Sn5SSe3Te [No. 107], under an applied pressure of 1.5 GPa; DFT-PBEsol; V/N: 26.2 Å³ per atom